First-principles data

compound; space group; system; theory; remark; ΔE_f [eV]
GeSb2Te4; R-3m; neutral Te vacancy (next to 3 Ge and 3 Te), 28-atom cell, from the pure elements; PBEsol; -; 1.00
Mg2Zn4Se3Te3; P3m1, No. 156; neutral selenium monovacancy (V(Se)) (site 2 of 3), 36-atom supercell, referenced to the pure elements; SevenNet-l3i5 (machine-learned potential); -; 2.96
CoPt2Ni; P2/m; neutral Pt vacancy (site 1 of 2), 32-atom cell, from the pure elements; MACE-MPA-0 (machine-learned potential); -; 1.82
TiReSi; P-62m; neutral Ti vacancy, 27-atom cell, from the pure elements; WC; doubtful: it includes the strain energy of another functional's geometry; 4.85
diantimony trisulfide; R-3m, No. 166; neutral sulfur monovacancy (V(S)) (6-fold site), S-rich environment, 35 atoms per supercell; PBE+D3(BJ); -; 1.92
ZrSeTe; P3m1, No. 156; neutral tellurium monovacancy (V(Te)), 27-atom supercell, referenced to the pure elements; MACE-MPA-0 (machine-learned potential); doubtful: it includes the strain energy of another functional's geometry; 1.43
Ga3AlP3As; R3m, No. 160; neutral phosphorus monovacancy (V(P)) (site 2 of 3), 32-atom supercell, referenced to the pure elements; PET-OMat-S (machine-learned potential); -; 3.12
GaAlAs2; Cm; neutral As vacancy (site 6 of 8), 32-atom cell, from the pure elements; PBE; doubtful: it includes the strain energy of another functional's geometry; 3.12
Zr4WC5; R-3m, No. 166; neutral zirconium monovacancy (V(Zr)) (site 2 of 2), 30-atom supercell, referenced to the pure elements; WC; doubtful: it includes the strain energy of another functional's geometry; 9.54
In2GaAs2Sb; Cm; neutral Sb-on-As antisite, 30-atom cell, from the pure elements; PET-OMat-S (machine-learned potential); -; 0.38
Bi2SbTe3; P3m1, No. 156; neutral tellurium monovacancy (V(Te)) (site 4 of 6), 36-atom supercell, referenced to the pure elements; r2SCAN+D3(BJ); doubtful: it includes the strain energy of another functional's geometry; 1.85
Al6P2AsSb3; Pmm2; neutral Al-on-P antisite (site 2 of 2), 24-atom cell, from the pure elements; MACE-MPA-0 (machine-learned potential); -; 2.65